Al2MgSiN4 [I-42m] / DD-r2SCANH / calculated band-gap energy 5.52 eV
La2NpO4S [P4/mmm] / r2SCAN+U / calculated band-gap energy 1.78 eV